{"compound": "intermetallic Mn3Co5Ni2(110) surface", "space_group": "#123", "system": "3.4-Å-thick slab", "method": "PBEsol+DMFT", "remark": "not the ground state", "largest lasting moment of a d shell in the paramagnet [μB]": 3.808, "largest instantaneous moment of a d shell [μB]": 3.904}
{"compound": "intermetallic MoZn3(111) surface", "space_group": "#221", "system": "4.4-Å-thick slab", "method": "PBEsol+DMFT", "largest lasting moment of a d shell in the paramagnet [μB]": 0.833, "largest instantaneous moment of a d shell [μB]": 2.017, "mass enhancement of the quasiparticles": 1.490}
{"compound": "cobalt platinum selenide (CoPt3Se6)", "space_group": "#148", "method": "PBEsol+DMFT", "largest lasting moment of a d shell in the paramagnet [μB]": 0.537, "largest instantaneous moment of a d shell [μB]": 1.458, "mass enhancement of the quasiparticles": 1.349}
{"compound": "Ti2Ni9Sb", "space_group": "P4/mmm", "method": "PBEsol+DMFT", "largest lasting moment of a d shell in the paramagnet [μB]": 0.078, "largest instantaneous moment of a d shell [μB]": 1.605}
{"compound": "intermetallic FeNi5(110) surface", "space_group": "#123", "system": "3.5-Å-thick slab", "method": "PBEsol+DMFT", "largest lasting moment of a d shell in the paramagnet [μB]": 2.829, "largest instantaneous moment of a d shell [μB]": 2.945}
{"compound": "intermetallic MnFe3(100) surface", "space_group": "#139", "system": "3.4-Å-thick slab", "method": "PBEsol+DMFT", "largest lasting moment of a d shell in the paramagnet [μB]": 3.782, "largest instantaneous moment of a d shell [μB]": 3.887}
{"compound": "intermetallic BaPdAg2Ga4(10-10) surface", "space_group": "#166", "system": "3.8-Å-thick slab", "method": "PBEsol+DMFT", "largest lasting moment of a d shell in the paramagnet [μB]": 0.018, "largest instantaneous moment of a d shell [μB]": 0.695, "mass enhancement of the quasiparticles": 1.002}
{"compound": "La2RhNiB2N2", "space_group": "P-4m2", "system": "neutral Ni vacancy, 32-atom cell", "method": "PBEsol+DMFT", "largest lasting moment of a d shell in the paramagnet [μB]": 0.031, "largest instantaneous moment of a d shell [μB]": 1.218}
{"compound": "NiWO4", "space_group": "C2/m", "method": "PBEsol+DMFT", "largest lasting moment of a d shell in the paramagnet [μB]": 1.850, "largest instantaneous moment of a d shell [μB]": 1.899}
{"compound": "barium copper oxide (Ba2CuO3)", "space_group": "#71", "system": "Cu-site Ta, sublattice concentration 1/5", "method": "PBEsol+DMFT", "largest lasting moment of a d shell in the paramagnet [μB]": 0.758, "largest instantaneous moment of a d shell [μB]": 0.918}
{"compound": "intermetallic TaFe2Pt(100) surface", "space_group": "#119", "system": "5.6-Å-thick slab", "method": "PBEsol+DMFT", "largest lasting moment of a d shell in the paramagnet [μB]": 2.426, "largest instantaneous moment of a d shell [μB]": 2.683}
{"compound": "Ge2NbSb2Ta", "space_group": "#99", "method": "PBEsol+DMFT", "largest lasting moment of a d shell in the paramagnet [μB]": 0.068, "largest instantaneous moment of a d shell [μB]": 1.722, "mass enhancement of the quasiparticles": 1.033}